{"formula": "GaSb", "sg": "F-43m", "case": "interstitial Li at the antiphase boundary on (110), charge +1", "xc": "HSE06 on r2SCAN geometries (VASP)", "remark": "not checked against measurements", "defect–fault interaction energy at the energetically preferred fault site, negative if attractive [eV]": 0.011, "E_seg at the most stable site near the fault, negative for binding [eV]": -0.049}
{"formula": "the reaction SiCl3I* → SiCl2I* + Cl* on Si-terminated C49-TiSi2(021) (axes a < c < b)", "xc": "r2SCAN+rVV10//rev-vdW-DF2", "remark": "not checked against measurements; the surface itself rearranges; a bond is so stretched that an adsorbate may be little more than its pieces", "reaction energy for separately adsorbed reactants and products [eV]": -1.41}